DFT results

Task: estimate the DFT (r2SCAN) result for TiMnRuRh in F-43m, #216.
Answer: average Ti Bader charge 1.50 e, average Mn Bader charge 0.69 e, average Ru Bader charge -1.03 e and average Rh Bader charge -1.15 e

Task: estimate the r2SCAN+rVV10 result for KI2 in C2/m.
Answer: average K Bader charge 0.83 e and average I Bader charge -0.42 e

Q: What does DFT (r2SCAN) give for ZrTiPt6 in P4/mmm, #123?
A: The average Zr Bader charge is 1.96 e, the average Ti Bader charge is 1.70 e and the average Pt Bader charge is -0.61 e.

Q: What does DFT (r2SCAN) give for Li3Hg2SbO6 in C2/m, #12?
A: The average Li Bader charge is 0.91 e, the average Hg Bader charge is 1.00 e, the average Sb Bader charge is 2.96 e and the average O Bader charge is -1.28 e.

Q: What does DFT (r2SCAN) give for TaNb2Mo3 in P4/mmm, #123?
A: The average Ta Bader charge is 0.55 e, the average Nb Bader charge is 0.58 e and the average Mo Bader charge is -0.57 e.

Q: What does DFT (r2SCAN) give for MgTi2Ir5B2 in P4/mbm, #127?
A: The average Mg Bader charge is 1.61 e, the average Ti Bader charge is 1.60 e, the average Ir Bader charge is -1.03 e and the average B Bader charge is 0.18 e.

Q: What does DFT (r2SCAN) give for Co3Ir in Pmmm, #47?
A: The average Co Bader charge is 0.23 e and the average Ir Bader charge is -0.68 e.

Task: estimate the DFT (r2SCAN) result for Li3Ag(NO3)4 in R32, #155.
Answer: average Li Bader charge 0.92 e, average Ag Bader charge 0.80 e, average N Bader charge 0.91 e and average O Bader charge -0.60 e

Task: estimate the DFT (r2SCAN) result for LaAuZn in P63/mmc, #194.
Answer: average La Bader charge 1.53 e, average Au Bader charge -1.39 e and average Zn Bader charge -0.14 e

Task: estimate the DFT (r2SCAN) result for SrCuGa in P-62m, #189.
Answer: average Sr Bader charge 1.27 e, average Cu Bader charge -0.76 e and average Ga Bader charge -0.51 e

Task: estimate the DFT (r2SCAN) result for TaNbCAs in P-6m2.
Answer: average Ta Bader charge 1.63 e, average Nb Bader charge 1.47 e, average C Bader charge -1.94 e and average As Bader charge -1.17 e

Task: estimate the r2SCAN+rVV10 result for CsKVS3 in C2/m, #12.
Answer: average Cs Bader charge 0.81 e, average K Bader charge 0.84 e, average V Bader charge 1.51 e and average S Bader charge -1.05 e